Simulation summary

HSE06+D3 gives GeI3 [R-3] (at 4 GPa) a calculated band gap Eg of 2.32 eV.